Crystal, Symmetry, System, Method, Remark, Surface formation energy [J m⁻²], experiment
4H-barium ruthenate (10-12) surface, -, -, r²SCAN, -, 1.14, -
spinel zinc cobaltite (100) surface, -, non-spin-polarized, r²SCAN, -, 2.00, -
ordered CdSe0.5S0.5 (103) surface, I-42d, -, r²SCAN, -, 0.58, -
YCuSi2, Cmcm, (061) surface, r2SCAN+rVV10, -, 1.26, -
PbAgLiSiS4 (101) surface, I-4, -, r2SCAN+rVV10, perhaps lowered by a distortion, 0.78, -
ZnCu2BSe3Br (110) surface, Pmn2_1, -, r²SCAN, -, 0.24, -
Bi4Ir3NiHf3Lu (10-11) surface, R3m, non-spin-polarized, r2SCAN+rVV10, -, 1.73, -
mercurous tungstate (11-1) surface, Pc, -, r²SCAN, may be polar, 0.54, -
Ga8CaSr2 (105) surface, Immm, -, r²SCAN, -, 0.87, -
gallium arsenate (100) surface, I4_1md, -, r²SCAN, -, 0.78, -
Bi2CaSr6F10 (103) surface, I4/mmm, -, r²SCAN, -, 0.62, -
RhInTeO6 (110) surface, P4_2nm, -, r²SCAN, -, 1.09, -
GaSr2GeO6 (110) surface, Fm-3m, -, r2SCAN+rVV10, -, 1.29, -
CrB-type tantalum monoboride (130) surface, -, -, r²SCAN, -, 3.68, -
silicon diiodide (10-17) surface, R-3m, -, r2SCAN+D4, -, 0.14, -
double perovskite IrYSr2O6 (001) surface, P2_1/c, -, r²SCAN, -, 1.23, -
Cu2MgSi2 (116) surface, I4/mmm, -, GGA-PBEsol, -, 1.21, -
WTaSi4 (102) surface, P4/nmm, -, r²SCAN, -, 2.24, -
Ga2ZnGeN4 (001) surface, Pmc2_1, -, r²SCAN, may be polar, 2.49, -
ZnMg2As2 (110) surface, Fdd2, -, r2SCAN+rVV10, -, 0.76, -
Tm3S4 (31-1) surface, C2/m, -, r2SCAN+rVV10, -, 0.76, -
ordered Bi2Se1.5S1.5 (001) surface, Pmc2_1, -, r2SCAN+rVV10, -, 0.29, -
Al7ZnSc3Ge (001) surface, I4/mmm, -, r²SCAN, -, 0.81, -
C7H12, P-1, (120) surface, r2SCAN+rVV10, -, 0.10, -
SnCaTe2 (101) surface, C2/m, -, r2SCAN+rVV10, -, 0.36, -
periclase (magnesium oxide), -, (100) facet, r²SCAN, -, 1.09, "surface energy = 1.2 J/m² (NaCl structure, (100) face, cleavage)"
aluminum perrhenate (11-23) surface, R3m, -, r²SCAN, -, 0.28, -
Sn2SbAs3, I4/mmm, (101) surface, r2SCAN+rVV10, -, 0.54, -
WV2Ti (331) surface, Fm-3m, -, r²SCAN, -, 2.54, -
nickel metavanadate (110) surface, P2_1/c, -, r²SCAN, -, 0.66, -
V2Ba2TlCsO8 (11-21) surface, P3, -, r²SCAN, perhaps lowered by a distortion, 0.45, -
HfTi5Te2, P-4m2, (102) surface, r2SCAN+rVV10, -, 1.47, -